First-principles data

A B dopant on a Ga site in zinc indium gallium oxide ZnInGaO$_4$ (R3m) (1×10²⁰ cm⁻³ of off-center boron in the +2 charge state, ordered host model, no scattering by free electrons or holes) was studied in HSE06 (partly with r2SCAN force constants) + T-matrix and Boltzmann transport (remark: the same calculation in r2SCAN missed its lab check on dopants that give free carriers; the defect's scattering is probably a little low; the real, disordered material conducts heat much less well), where its mean phonon-defect scattering rate from the force-constant change alone (0.5 THz) equals 0.099 ns⁻¹, its mean phonon-defect scattering rate from the force-constant change alone (2 THz) equals 62 ns⁻¹ and its mean phonon-defect scattering rate from the force-constant change alone (4 THz) equals 100 ns⁻¹.
the reaction Rh(EtCp)(chd)(g) + 7 NH3(g) → Rh(s) + C6H6(g) + 7 HCN(g) + 25/2 H2(g) (chd: 1,3-cyclohexadiene) was studied in ωB97M-V with measured sublimation enthalpies (remark: this method missed its lab check), where its reaction enthalpy at 298 K equals 12.41 eV.
Within r2SCAN+rVV10, the reaction Ge-S + NH3 → Ge-NH2 + H-S of one molecule with one Ge-S bond in amorphous GeS2 (at one 2.23 Å bond picked as typical, with the attacked Ge bonded to 4 S, and the leaving S to 2 Ge at an angle of 109° to the bond) (remark: barely checked against measurements; a learned potential made the glass; probably about 0.2 eV too low, to judge by coupled cluster on molecules; a higher saddle may lie on the way) is found to have a transition-state energy (relative to the free gas and the empty glass) of 0.93 eV and an activation barrier (from the molecule's lowest state beside the bond) of 0.86 eV.
A Pd dopant on a Mg site in magnesium oxide MgO (charge -1, spin 1/2, about D4h symmetry, nucleus: Pd with 6 O at 2.24 to 2.38 Å, part of the defect and with the most spin) was studied in PBEsol on HSE06 geometries (remark: transition-metal guests' couplings missed their lab check; the orbital term is left out, and may be large), where its isotropic ¹⁰⁵Pd hyperfine coupling a equals 70.7 MHz and its axial ¹⁰⁵Pd hyperfine coupling b (A∥ = a + 2b) equals 42.6 MHz.
Within rev-vdW-DF2, Mo_4 cluster on the clean m-WO$_3$(001) surface (lowest total energy among the structures sampled, no cluster-surface reaction) (remark: the same calculation in r2SCAN+rVV10 missed its lab check; an atom lies within the surface; rests on an intact structure that is metastable against reacting with the surface) is found to have a binding energy per atom against isolated adatoms (positive if bound) of -0.17 eV.
Cl on C's site next to vanadium (V, which isn't a vacancy) on Si's site in 4H-SiC (P63mc) (4H polytype, charge +1, spin 3/2, on the quasi-cubic site of C and the quasi-cubic site of Si, about Cs symmetry, nucleus: V with 4 C at 1.98 to 2.43 Å and 1 Cl at 2.35 Å, part of the defect and with the most spin) was studied in DFT-HSE06 (remark: transition-metal guests' couplings missed their lab check; the orbital term is left out, and may be large), where its isotropic ⁵¹V hyperfine coupling a equals -69.4 MHz and its axial ⁵¹V hyperfine coupling b (A∥ = a + 2b) equals 28.2 MHz.
tetragonal (P42/nmc) HfO2 with Ca on 3.12% of the cation sites and Mo on 3.12% of the cation sites (stress-free, one quasi-random Hf30CaMoO64 cell) was studied in r2SCAN+rVV10 (remark: not checked against measurements), where its shortest edge of the pseudocubic cell equals 5.063 Å, its middle edge of the pseudocubic cell equals 5.066 Å and its longest edge of the pseudocubic cell equals 5.186 Å.
Within DD-RSH-CAM, a Bi dopant on a Sb site in aluminum antimonide AlSb is found to have an only stable charge of 0.00 e.